Q: What does r2SCAN give for H interstitial near the nitrided SiO2/4H-SiC interface on the polar faces (in a-SiO2 at a distance of 1.1 Å from interface 1, where the 4H-SiC (0001) Si face meets nitrided SiO2, attached to 1 C when q = +2 and 1 Si when q = -1) (remark: one site in one model; one charge is only metastable; includes a wider rearrangement of the stack; the same calculation in HSE06 missed its lab check)?
A: The defect level (+2/+1) above EV of 4H-SiC is -0.52 eV.

Q: What does PBE0-D3(BJ) give for the gas-phase reaction Pt(CO)3(NMe3) → Pt(CO)2(NMe3) + CO?
A: The d(Pt-C) to the leaving ligand in the reactant is 1.912 angstrom, the total Mayer-Wiberg bond order to the leaving ligand is 0.81, the relaxed force constant of the breaking bond is 255 N/m, the Σq_Bader over the atoms of the leaving ligand, reactant state is -0.15 e and the vertical bond dissociation energy, electronic energy only is 190 kJ mol⁻¹.

Q: What does LAK on r2SCAN geometries give for an O atom (bonded to 4 Zn; 3.27 Å from the defect) at interstitial H (charge +1; as a hydroxyl; nearest metals Zn at 2.5 Å, Zn at 2.5 Å, Zn at 2.7 Å, Zn at 2.9 Å and Zn at 3.2 Å) in amorphous Ga-Zn oxide (Ga:Zn = 1:2) (remark: such values missed their lab check; a learned potential made the glass; includes a lasting rearrangement of the glass)?
A: The ¹⁷O quadrupole coupling C_Q (eQV_zz/h) is 1.79 MHz.

Task: estimate the r2SCAN-D4//ωB97X-D3(BJ) result for electron-impact ion-pair formation from gas-phase IrH2Cl2 giving IrHCl2⁺ and H⁻ (remark: not checked against measurements).
Answer: thermochemical threshold Eth(0 K) 11.51 eV

Task: estimate the r2SCAN result for the Al termination of θ-CuAl2(001) at an adsorbate coverage of one Cl atom per simulation cell (simulation cell covering 144 Å² of surface) (remark: not checked against measurements).
Answer: k∥-conserving fraction of electron reflection 0.91 and fraction of electrons undergoing interband reflection 0.18

Q: What does HSE06 (relaxed in HSE06) give for oxygen vacancy in amorphous In–Ga–Zn–O (In:Ga:Zn = 2:1:1) (171-atom supercell, sample 2) (remark: a learned potential made the glass; not checked against measurements; corrected for the glass's own relaxation)?
A: The minimax barrier for long-range diffusion starting at the lowest-energy site, charge state +2 is 1.05 eV.

Task: estimate the r2SCAN+rVV10 result for Janus 2H MoSSe monolayer (no substrate) with substitutional Se_Mo (remark: not checked against measurements).
Answer: formation energy when neutral (from solid Se and bcc Mo) 5.90 eV

Task: estimate the rev-vdW-DF2 result for the reaction Ti(CH3)2Cp2* → Ti(CH3)Cp2* + CH3* on Si-terminated C54-TiSi2(111) precovered with 8.8 Si per nm² (supercell area of 1.82 nm²) (remark: the search may have missed a lower arrangement of the layer).
Answer: Ti-C bond length in the transition state (breaking bond) 2.27 angstrom, TS imaginary mode frequency with a frozen slab (absolute value) 56 1/cm, total net Bader charge of the adsorbed species in the TS geometry 0.13 e and E_ZPE(TS) − E_ZPE(IS) 0.00 eV

Task: estimate the ωB97M-V//PBE0-D3(BJ) result for the gas-phase reaction BaEt2 → BaHEt + C2H4 (remark: not checked against measurements).
Answer: reaction enthalpy ΔHr at T = 298 K 94.4 kJ mol⁻¹, Gibbs energy change on reaction at 298 K and 1 bar 49 kJ mol⁻¹, Gibbs energy change on reaction at 500 K and 1 bar 16 kJ mol⁻¹ and Gibbs energy change on reaction at 700 K and 1 bar -17 kJ mol⁻¹

Task: estimate the HSE06 result for an O dangling bond (backed by one Si) with added H near the interface of SiO2 on Si0.75Ge0.25(001) strained to Si (5.4 angstroms inside the SiO2 (amorphous) from interface 1) (remark: one site in one model; has a partly filled orbital; a lower structure may be missing; this method missed its lab check).
Answer: energy required to remove the H atom to a free neutral atom at fixed defect charge 0 5.43 eV

Q: What does DD-RSH-CAM give for a vanadium atom occupying a Ti lattice site in rutile (TiO2) (remark: a charge may not be stable; this method missed its lab check on levels)?
A: The FWHM at room temperature of the luminescence from hole capture by a centre of charge -1 is 0.71 eV.

Q: What does B3LYP-D4/C-PCM give for the second transition state in the aqueous cleavage of the Ti-N bond of Ti(OOH)(OH)2-NHTi(OH)3 (a cluster model of titanium nitride in peroxide) by HO2⁻ (keeping its O-O bond) (3 further explicit waters, etchant at 1 mol/L, a path on which the metal first binds the new group; at this point: 2 H transfers)?
A: The Ti–N(leaving group) distance is 2.133 angstrom and the abs(ν_imag) is 338 1/cm.